Calculations on CaCuGeSi2 [I4mm] with HSE03 yield a computed Eg of 0.0 eV. With HSE06, we obtain for ScZrGa [I4mm] a computed Eg of 0.0 eV.